According to r2SCAN, the (C_O–Hf_Ga) defect complex in β-Ga2O3 [C2/m, No. 12] (q = -1, 6-coordinate Ga and 4-coordinate O sites, point group C1) has a mean distance from C to 2 Ga neighbours (for the defect's C) of 1.888 Å and a net spin moment of 0 μB.